* SnSe2 monolayer capped by ZrSSe (Se-Zr-S from the bottom), with the cap layer shifted 5/6 of the long in-plane cell diagonal from AbC CaB stacking, site labels read bottom to top with capitals for anions, layers strained to one common lattice, AbC AbC stacking at 1/3: r2SCAN+rVV10 (remark: not checked against measurements) relative energy with respect to AbC AbC stacking 54.02 meV per unit cell, vertical distance between the nearest atomic planes of adjacent layers 3.511 Å, potential step (top vacuum minus bottom vacuum) 19.9 mV
* a parallel bilayer of MgCl2 on SnS2 in AbC CaB stacking, sites lettered from the bottom, anions in capitals, strained to a common lattice: optB86b-vdW (remark: not checked against measurements) relative energy with respect to AbC AbC stacking 56.81 meV per unit cell, vertical distance between the nearest atomic planes of adjacent layers 3.653 Å, potential step (top vacuum minus bottom vacuum) 54.2 mV